First-principles data

The complex formed by strontium substituting for hafnium and tungsten substituting for hafnium in monoclinic HfO2 (charge -1, spin 1/2, about C1 symmetry, nucleus: Hf with 7 O at 2.06 to 2.26 Å, 3.45 Å from the atom with the most spin) was studied in DD-PBE0 on HSE06 geometries (remark: hardly checked against measurements for such a metal; the isotropic part lacks core polarization), where its isotropic ¹⁷⁷Hf hyperfine coupling a equals 7.50 MHz and its axial ¹⁷⁷Hf hyperfine coupling b (A∥ = a + 2b) equals -0.19 MHz.